{"compound": "tetragonal Fe₁₇K₁₃O₃₂", "space_group": "I-4, no. 82", "method": "r2SCAN+U", "net moment [μB per atom]": 0.1}
{"compound": "rhombohedral CrRu₇Si₈", "space_group": "R3, no. 146", "system": "double counting: fixed, bands: pbesol, kelvin: 600", "method": "PBEsol+DMFT at 600 K with a fixed double counting", "magnetic ions' share of the states at the poorer edge of the gap by DMFT, taken as 0 if there is no gap or a wide band sets it [%]": 0.00}
{"compound": "triclinic Mo₂S₅", "space_group": "P1, no. 1", "method": "DFT-r2SCAN", "energy of formation [eV per atom]": -0.8}
{"compound": "U3N5", "space_group": "Cmcm", "method": "DFT-r2SCAN", "largest atomic moment [μB]": 0.95, "magnetisation [T]": 0.00, "lead of parallel spins over the best other order [meV per magnetic atom]": -7}
{"compound": "ScMgMn2Ge2", "space_group": "P4mm", "method": "DFT-r2SCAN", "energy above competing phases [meV/atom]": 21, "states at Fermi level [per eV per atom]": 0.30}
{"compound": "AgSbS2", "space_group": "C2/c", "method": "DFT-r2SCAN", "shear modulus [GPa]": 14, "Young's modulus [GPa]": 39}
{"compound": "hexagonal BiSeY₂(10-16) slab", "space_group": "P6₃/mmc, no. 194", "method": "DFT-r2SCAN", "surface energy [J/m²]": 0.8}
{"compound": "trigonal InN₂Ti", "space_group": "P3, no. 143", "method": "DFT-r2SCAN", "energy of formation [eV per atom]": -0.9}